We ran DFT-PBEsol on a 3-atom Mo cluster on hydroxylated monoclinic HfO2(-111), with 2.3 terminal OH and 2.3 bridging OH per nm² (most stable structure located, not reacted with the substrate) (remark: the same calculation in r2SCAN+rVV10 missed its lab check; may include a change of the surface itself; a cluster reacted with the surface in this method) and found that its binding energy per atom against isolated adatoms (positive if bound) is 1.91 eV, its energy to detach one atom as an isolated adatom is 2.74 eV, its energy per atom relative to the bulk metal is 3.21 eV and its binding energy per atom against free atoms (positive if bound) is 3.91 eV.
When adsorbed Ru cluster of size n = 2 on Ti(0001) (most stable structure located, not reacted with the substrate) is calculated with RPBE (remark: the same calculation in r2SCAN+rVV10 missed its lab check; the slab's magnetism may be an artefact), the binding energy per atom against isolated adatoms (positive if bound) is -0.07 eV, the energy to detach one atom as an isolated adatom is -0.13 eV, the energy per atom relative to the bulk metal is -0.33 eV and the binding energy per atom against free atoms (positive if bound) is 6.30 eV.
We ran DFT-PBEsol on a 3-atom Au cluster on monolayer WSe2 (lowest form found, unreacted with the surface) (remark: the same calculation in r2SCAN+rVV10 missed its lab check) and found that its binding energy per atom against isolated adatoms (positive if bound) is 1.00 eV, its energy to detach one atom as an isolated adatom is 1.11 eV, its energy per atom relative to the bulk metal is 1.72 eV and its binding energy per atom against free atoms (positive if bound) is 2.01 eV.
When adsorbed Pd cluster of size n = 4 on Cu(111) (most stable structure located, not reacted with the substrate) is calculated with RPBE (remark: the same calculation in r2SCAN+rVV10 missed its lab check; a larger cell may hold a lower, longer shape), the binding energy per atom against isolated adatoms (positive if bound) is 0.26 eV, the energy to detach one atom as an isolated adatom is 0.41 eV, the binding energy per atom against free atoms (positive if bound) is 2.78 eV and the energy to split into adsorbed clusters of 2 and 2 atoms is 0.54 eV.
We ran r2SCAN+rVV10 on adsorbed Ir cluster of size n = 3 on Mo(110) (most stable structure located, not reacted with the substrate) (remark: this method missed its lab check) and found that its binding energy per atom against isolated adatoms (positive if bound) is 0.13 eV, its energy to detach one atom as an isolated adatom is 0.35 eV, its energy per atom relative to the bulk metal is 0.03 eV and its binding energy per atom against free atoms (positive if bound) is 7.55 eV.
We ran r2SCAN+rVV10 on Ru_2 cluster on the clean TiC(100) surface (most stable structure located, not reacted with the substrate) (remark: this method missed its lab check) and found that its binding energy per atom against isolated adatoms (positive if bound) is 0.39 eV, its energy to detach one atom as an isolated adatom is 0.78 eV, its energy per atom relative to the bulk metal is 1.99 eV and its binding energy per atom against free atoms (positive if bound) is 4.69 eV.
When Ni_3 cluster on the clean AlN(10-10) surface (most stable structure located, not reacted with the substrate) is calculated with rev-vdW-DF2 (remark: the same calculation in r2SCAN+rVV10 missed its lab check; a cluster changed between flat and heaped in this method; the heaped form may be barely stable, or a saddle), the binding energy per atom against isolated adatoms (positive if bound) is 0.81 eV, the energy to detach one atom as an isolated adatom is 1.14 eV and the energy per atom relative to the bulk metal is 1.21 eV.
We ran DFT-PBEsol on a 6-atom Al cluster on θ-TaN(0001), with a full layer of NH in the places of the next N (lowest form found, unreacted with the surface) (remark: the same calculation in r2SCAN+rVV10 missed its lab check; an idealized termination) and found that its binding energy per atom against isolated adatoms (positive if bound) is -0.51 eV, its energy to detach one atom as an isolated adatom is -0.74 eV, its energy per atom relative to the bulk metal is 0.54 eV, its binding energy per atom against free atoms (positive if bound) is 3.27 eV and its energy to split into adsorbed clusters of 3 and 3 atoms is -0.25 eV.
We ran DFT-PBEsol on a 2-atom Mo nanocluster on the hydroxylated α-Al2O3(0001) surface carrying 15.3 bridging OH per nm² (most stable structure located, not reacted with the substrate) (remark: the same calculation in r2SCAN+rVV10 missed its lab check; rests on an intact structure that is metastable against reacting with the surface) and found that its binding energy per atom against isolated adatoms (positive if bound) is 2.49 eV and its energy to detach one atom as an isolated adatom is 4.98 eV.
We ran r2SCAN+rVV10 on a 2-atom Sn cluster on bare β-Mo2N(001) (lowest form found, unreacted with the surface) (remark: this method missed its lab check; the slab's magnetism may be an artefact) and found that its binding energy per atom against isolated adatoms (positive if bound) is -0.32 eV, its energy to detach one atom as an isolated adatom is -0.63 eV and its binding energy per atom against free atoms (positive if bound) is 4.19 eV.
We ran DFT-PBEsol on a 2-atom Pt cluster on bare Ge(100), with buckled dimers (p(2×2)) (lowest form found, including any reaction with the surface) (remark: the same calculation in r2SCAN+rVV10 missed its lab check; an atom lies within the surface; may include a change of the surface itself; it reacts with the surface, and a lower structure may well be missing) and found that its binding energy per atom against isolated adatoms (positive if bound) is 0.49 eV.
We ran DFT-PBEsol on a 3-atom Zn cluster on Si(111), with one H on each top Si atom (lowest form found, unreacted with the surface) (remark: the same calculation in r2SCAN+rVV10 missed its lab check) and found that its binding energy per atom against isolated adatoms (positive if bound) is 0.25 eV, its energy to detach one atom as an isolated adatom is 0.55 eV, its energy per atom relative to the bulk metal is 1.26 eV and its binding energy per atom against free atoms (positive if bound) is 0.33 eV.
We ran rev-vdW-DF2 on a 2-atom Nb cluster on monolayer h-BN (lowest form found, unreacted with the surface) (remark: the same calculation in r2SCAN+rVV10 missed its lab check) and found that its binding energy per atom against isolated adatoms (positive if bound) is 2.17 eV, its energy to detach one atom as an isolated adatom is 4.34 eV and its energy per atom relative to the bulk metal is 4.12 eV.
We ran r2SCAN+rVV10 on a 4-atom Ti cluster on bare TiN(111), ending in Ti (most stable structure located, not reacted with the substrate) (remark: this method missed its lab check; the slab's magnetism may be an artefact) and found that its binding energy per atom against isolated adatoms (positive if bound) is 0.17 eV, its energy to detach one atom as an isolated adatom is 0.35 eV, its energy per atom relative to the bulk metal is 0.29 eV, its binding energy per atom against free atoms (positive if bound) is 4.58 eV and its energy to split into adsorbed clusters of 2 and 2 atoms is 1.00 eV.
We ran r2SCAN+rVV10 on 6-atom Ru cluster on α-cristobalite SiO2(101) with 4.9 F per 100 Å² (most stable structure located, not reacted with the substrate) (remark: this method missed its lab check; rests on an intact structure that is metastable against reacting with the surface) and found that its binding energy per atom against isolated adatoms (positive if bound) is 2.99 eV, its energy per atom relative to the bulk metal is 3.17 eV, its binding energy per atom against free atoms (positive if bound) is 3.50 eV, its energy to split into adsorbed clusters of 4 and 2 atoms is 5.99 eV and its energy to split into adsorbed clusters of 3 and 3 atoms is 5.35 eV.
We ran RPBE on a 2-atom Pd cluster on Ru(0001), with a full layer of H in fcc hollows (lowest energy found, reactions with the surface allowed) (remark: the same calculation in r2SCAN+rVV10 missed its lab check; it reacts with the surface, and a lower structure may well be missing) and found that its binding energy per atom against isolated adatoms (positive if bound) is 0.29 eV and its binding energy per atom against free atoms (positive if bound) is 2.65 eV.
We ran rev-vdW-DF2 on a 6-atom Sb cluster on monolayer MoS2 (lowest form found, unreacted with the surface) (remark: the same calculation in r2SCAN+rVV10 missed its lab check) and found that its binding energy per atom against isolated adatoms (positive if bound) is 2.03 eV, its energy to detach one atom as an isolated adatom is 2.53 eV, its binding energy per atom against free atoms (positive if bound) is 2.53 eV, its energy to split into adsorbed clusters of 4 and 2 atoms is 1.17 eV and its energy to split into adsorbed clusters of 3 and 3 atoms is 2.38 eV.
When a 2-atom Ta cluster on Co(0001) (lowest form found, unreacted with the surface) is calculated with r2SCAN+rVV10 (remark: this method missed its lab check), the binding energy per atom against isolated adatoms (positive if bound) is -0.04 eV, the energy to detach one atom as an isolated adatom is -0.07 eV, the energy per atom relative to the bulk metal is 1.77 eV and the binding energy per atom against free atoms (positive if bound) is 6.53 eV.
When a 2-atom Ta cluster on bare NiSi(010), in the setting Pnma, whose b is the shortest axis (lowest form found, including any reaction with the surface) is calculated with RPBE (remark: the same calculation in r2SCAN+rVV10 missed its lab check; may include a change of the surface itself; it reacts with the surface, and a lower structure may well be missing; the thin slab distorts; the surface is metastable, as it has a lower form), the binding energy per atom against isolated adatoms (positive if bound) is -0.02 eV, the energy per atom relative to the bulk metal is 0.53 eV and the binding energy per atom against free atoms (positive if bound) is 6.95 eV.
We ran r2SCAN+rVV10 on Cu2 adsorbed on single-layer 1T-SnS2 (most stable structure located, not reacted with the substrate) (remark: this method missed its lab check; a much lower form may have been missed; the flat form isn't level) and found that its binding energy per atom against isolated adatoms (positive if bound) is -0.18 eV, its energy to detach one atom as an isolated adatom is -0.37 eV, its energy per atom relative to the bulk metal is 1.15 eV and its binding energy per atom against free atoms (positive if bound) is 2.99 eV.
When a 4-atom W cluster on bare β-Si3N4(0001) (lowest form found, unreacted with the surface) is calculated with HSE06+D3(BJ)//r2SCAN+rVV10 (remark: the same calculation in r2SCAN+rVV10 missed its lab check; the surface is metastable, as it has a lower form), the binding energy per atom against isolated adatoms (positive if bound) is -0.26 eV and the binding energy per atom against free atoms (positive if bound) is 6.60 eV.
When Cu_3 cluster on the clean InP(110) surface (most stable structure located, not reacted with the substrate) is calculated with r2SCAN+rVV10 (remark: this method missed its lab check; an atom lies within the surface; may include a change of the surface itself; includes the cost of raising sunken adatoms to the surface; rests on an intact structure that is metastable against reacting with the surface; the flat form isn't level), the binding energy per atom against isolated adatoms (positive if bound) is 0.41 eV and the energy to detach one atom as an isolated adatom is 0.34 eV.
When Pd_6 on graphene (most stable structure located, not reacted with the substrate) is calculated with r2SCAN+rVV10 (remark: this method missed its lab check), the binding energy per atom against isolated adatoms (positive if bound) is 1.05 eV, the energy to detach one atom as an isolated adatom is 1.64 eV, the binding energy per atom against free atoms (positive if bound) is 2.56 eV, the energy to split into adsorbed clusters of 4 and 2 atoms is 2.48 eV and the energy to split into adsorbed clusters of 3 and 3 atoms is 3.33 eV.
When adsorbed Ir cluster of size n = 2 on Ag(111) (most stable structure located, not reacted with the substrate) is calculated with r2SCAN+rVV10 (remark: this method missed its lab check), the binding energy per atom against isolated adatoms (positive if bound) is 1.04 eV, the energy to detach one atom as an isolated adatom is 2.08 eV, the energy per atom relative to the bulk metal is 3.25 eV and the binding energy per atom against free atoms (positive if bound) is 4.33 eV.
We ran r2SCAN+rVV10 on a cluster of 3 Ta atoms on a WS2 monolayer (most stable structure located, not reacted with the substrate) (remark: this method missed its lab check; rests on an intact structure that is metastable against reacting with the surface) and found that its binding energy per atom against isolated adatoms (positive if bound) is 2.36 eV, its energy per atom relative to the bulk metal is 3.60 eV and its binding energy per atom against free atoms (positive if bound) is 4.71 eV.
We ran r2SCAN+rVV10 on Ag_4 cluster on the clean NiAl(110) surface (most stable structure located, not reacted with the substrate) (remark: this method missed its lab check; a larger cell may hold a lower, longer shape) and found that its binding energy per atom against isolated adatoms (positive if bound) is 0.06 eV, its energy to detach one atom as an isolated adatom is 0.06 eV, its energy per atom relative to the bulk metal is 0.26 eV, its binding energy per atom against free atoms (positive if bound) is 2.91 eV and its energy to split into adsorbed clusters of 2 and 2 atoms is 0.08 eV.
When a 2-atom W cluster on bare GaAs(110) (lowest form found, including any reaction with the surface) is calculated with r2SCAN+rVV10 (remark: this method missed its lab check; it reacts with the surface, and a lower structure may well be missing), the binding energy per atom against isolated adatoms (positive if bound) is 1.54 eV, the energy per atom relative to the bulk metal is 2.79 eV and the binding energy per atom against free atoms (positive if bound) is 5.56 eV.
When a 3-atom Ti nanocluster on the (0001) face of 4H-SiC, with one hydrogen atom bound to each outermost silicon atom (lowest energy found, reactions with the surface allowed) is calculated with DFT-PBEsol (remark: the same calculation in r2SCAN+rVV10 missed its lab check; it reacts with the surface, and a lower structure may well be missing), the binding energy per atom against isolated adatoms (positive if bound) is 2.33 eV, the energy per atom relative to the bulk metal is 1.04 eV and the binding energy per atom against free atoms (positive if bound) is 4.78 eV.
We ran rev-vdW-DF2 on Ni_6 cluster on the clean GaN(10-10) surface (most stable structure located, not reacted with the substrate) (remark: the same calculation in r2SCAN+rVV10 missed its lab check; the flat form isn't level) and found that its binding energy per atom against isolated adatoms (positive if bound) is 0.79 eV, its energy to detach one atom as an isolated adatom is 0.99 eV, its energy per atom relative to the bulk metal is 1.06 eV, its energy to split into adsorbed clusters of 4 and 2 atoms is 1.19 eV and its energy to split into adsorbed clusters of 3 and 3 atoms is 1.16 eV.
We ran r2SCAN+rVV10 on Ir_2 adsorbed on Si0.5Ge0.5(100)-(2×1) with two H atoms per surface dimer, one at each end (lowest energy found, reactions with the surface allowed) (remark: this method missed its lab check; it reacts with the surface, and a lower structure may well be missing) and found that its binding energy per atom against isolated adatoms (positive if bound) is 0.72 eV, its energy per atom relative to the bulk metal is 1.28 eV and its binding energy per atom against free atoms (positive if bound) is 6.30 eV.
We ran DFT-PBEsol on Cu_4 cluster on the clean ZrN(100) surface (most stable structure located, not reacted with the substrate) (remark: the same calculation in r2SCAN+rVV10 missed its lab check; the flat form isn't level) and found that its binding energy per atom against isolated adatoms (positive if bound) is 0.68 eV, its energy to detach one atom as an isolated adatom is 1.08 eV, its energy per atom relative to the bulk metal is 1.05 eV, its binding energy per atom against free atoms (positive if bound) is 3.03 eV and its energy to split into adsorbed clusters of 2 and 2 atoms is 0.86 eV.
When a 3-atom Cu cluster on bare monoclinic ZrO2(-111) (lowest form found, unreacted with the surface) is calculated with DFT-PBEsol (remark: the same calculation in r2SCAN+rVV10 missed its lab check), the binding energy per atom against isolated adatoms (positive if bound) is 0.98 eV, the energy to detach one atom as an isolated adatom is 1.02 eV, the energy per atom relative to the bulk metal is 1.65 eV and the binding energy per atom against free atoms (positive if bound) is 2.43 eV.